AuPd2Y3 (space group P4/mmm, no. 123); r2SCAN meta-GGA; per-atom electron population of the occupied Y(4d) states: 2.0; Y 4d-band center vs. EF (occupied states): -2.44 eV; per-atom electron population of the occupied Pd(4d) states: 9.3; Pd 4d-band center vs. EF (occupied states): -3.38 eV; per-atom electron population of the occupied Au(5d) states: 9.6; Au 5d-band center vs. EF (occupied states): -5.22 eV
HgCeLaO2 (space group I4mm, no. 107); r2SCAN meta-GGA; per-atom electron population of the occupied Ce(4f) states: 1.2; Ce 4f-band center vs. EF (occupied states): -0.73 eV; per-atom electron population of the occupied Hg(5d) states: 9.9; Hg 5d-band center vs. EF (occupied states): -7.66 eV; per-atom electron population of the occupied O(2p) states: 4.7; O 2p-band center vs. EF (occupied states): -5.09 eV
SnGa2In (space group Pmmn, no. 59); r2SCAN meta-GGA; per-atom electron population of the occupied In(5s) states: 1.2; In 5s-band center vs. EF (occupied states): -4.79 eV; per-atom electron population of the occupied In(5p) states: 1.7; In 5p-band center vs. EF (occupied states): -3.77 eV; per-atom electron population of the occupied Ga(4s) states: 1.2; Ga 4s-band center vs. EF (occupied states): -5.71 eV
IrYSi2 (space group Cmcm, no. 63); r2SCAN meta-GGA; per-atom electron population of the occupied Y(4d) states: 2.1; Y 4d-band center vs. EF (occupied states): -2.72 eV; per-atom electron population of the occupied Ir(5d) states: 8.2; Ir 5d-band center vs. EF (occupied states): -3.50 eV; per-atom electron population of the occupied Si(3p) states: 2.8; Si 3p-band center vs. EF (occupied states): -3.87 eV
BeYb2Si2O7 (space group P-421m, no. 113); r2SCAN meta-GGA; per-atom electron population of the occupied Yb(5d) states: 0.8; barycentre of the filled part of the Yb 5d band referenced to the valence band edge Ev: -7.81 eV; per-atom electron population of the occupied Yb(4f) states: 13.9; barycentre of the filled part of the Yb 4f band referenced to the valence band edge Ev: -0.08 eV; per-atom electron population of the occupied Si(3p) states: 0.8; barycentre of the filled part of the Si 3p band referenced to the valence band edge Ev: -9.29 eV
C14H9O10S2Yb (space group P-1, no. 2); r2SCAN+rVV10; per-atom electron population of the occupied C(2p) states: 2.8; barycentre of the filled part of the C 2p band referenced to the valence band edge Ev: -4.66 eV; per-atom electron population of the occupied O(2p) states: 4.8; barycentre of the filled part of the O 2p band referenced to the valence band edge Ev: -3.14 eV; per-atom electron population of the occupied S(3p) states: 1.5; barycentre of the filled part of the S 3p band referenced to the valence band edge Ev: -6.90 eV
HgGeS (space group P3m1); r2SCAN+rVV10; per-atom electron population of the occupied Hg(5d) states: 10; barycentre of the filled part of the Hg 5d band referenced to the valence band edge Ev: -5.64 eV; per-atom electron population of the occupied Ge(4s) states: 1.8; barycentre of the filled part of the Ge 4s band referenced to the valence band edge Ev: -6.84 eV; per-atom electron population of the occupied Ge(4p) states: 2.1; per-atom electron population of the occupied S(3p) states: 4.4
InPtSc (space group Pnma, no. 62); r2SCAN meta-GGA; per-atom electron population of the occupied In(5p) states: 2.4; In 5p-band center vs. EF (occupied states): -3.26 eV
Al4Ag3MgLa2 (space group P-4m2, no. 115); r2SCAN meta-GGA; per-atom electron population of the occupied La(5d) states: 2.2; La 5d-band center vs. EF (occupied states): -1.80 eV; per-atom electron population of the occupied La(4f) states: 0.1; La 4f-band center vs. EF (occupied states): -1.41 eV; per-atom electron population of the occupied Ag(4d) states: 9.7; Ag 4d-band center vs. EF (occupied states): -5.42 eV
BaPd3In2 (space group P6/mmm); r2SCAN meta-GGA; per-atom electron population of the occupied In(5p) states: 2.2; In 5p-band center vs. EF (occupied states): -2.88 eV
YCeO2I2 (space group P4mm, no. 99); r2SCAN+rVV10; per-atom electron population of the occupied Ce(5d) states: 1.3; barycentre of the filled part of the Ce 5d band referenced to the valence band edge Ev: -5.14 eV; per-atom electron population of the occupied Ce(4f) states: 1.2; barycentre of the filled part of the Ce 4f band referenced to the valence band edge Ev: -0.51 eV; per-atom electron population of the occupied Y(4d) states: 1.2; barycentre of the filled part of the Y 4d band referenced to the valence band edge Ev: -5.11 eV
PtY3Ge2 (space group Pnma, no. 62); r2SCAN meta-GGA; per-atom electron population of the occupied Y(4d) states: 2.0; Y 4d-band center vs. EF (occupied states): -2.30 eV; per-atom electron population of the occupied Pt(5d) states: 8.9; Pt 5d-band center vs. EF (occupied states): -3.97 eV; per-atom electron population of the occupied Ge(4s) states: 1.4; Ge 4s-band center vs. EF (occupied states): -8.68 eV
stannite-type InZn2CuSe4; r2SCAN meta-GGA; per-atom electron population of the occupied Cu(3d) states: 9.8; barycentre of the filled part of the Cu 3d band referenced to the valence band edge Ev: -1.40 eV; per-atom electron population of the occupied Zn(3d) states: 10; barycentre of the filled part of the Zn 3d band referenced to the valence band edge Ev: -7.11 eV; per-atom electron population of the occupied In(5s) states: 1.0; barycentre of the filled part of the In 5s band referenced to the valence band edge Ev: -6.72 eV
NpBa3F10 (space group Cmcm, no. 63); r2SCAN+U; per-atom electron population of the occupied Ba(5p) states: 5.9; barycentre of the filled part of the Ba 5p band referenced to the valence band edge Ev: -10.41 eV; per-atom electron population of the occupied Np(6d) states: 1.2; barycentre of the filled part of the Np 6d band referenced to the valence band edge Ev: -4.36 eV; per-atom electron population of the occupied Np(5f) states: 3.6; barycentre of the filled part of the Np 5f band referenced to the valence band edge Ev: -0.77 eV
RuYKH6 (space group F-43m, no. 216); r2SCAN meta-GGA; per-atom electron population of the occupied K(3p) states: 6.0; barycentre of the filled part of the K 3p band referenced to the valence band edge Ev: -11.97 eV; per-atom electron population of the occupied Y(4d) states: 1.6; barycentre of the filled part of the Y 4d band referenced to the valence band edge Ev: -2.06 eV; per-atom electron population of the occupied Ru(4d) states: 7.5; barycentre of the filled part of the Ru 4d band referenced to the valence band edge Ev: -0.98 eV
caesium aluminate (space group Fd-3m, no. 227); r2SCAN meta-GGA; per-atom electron population of the occupied Cs(5p) states: 5.9; barycentre of the filled part of the Cs 5p band referenced to the valence band edge Ev: -7.46 eV; per-atom electron population of the occupied Al(3p) states: 0.8; barycentre of the filled part of the Al 3p band referenced to the valence band edge Ev: -3.16 eV; per-atom electron population of the occupied O(2p) states: 5.3; barycentre of the filled part of the O 2p band referenced to the valence band edge Ev: -1.84 eV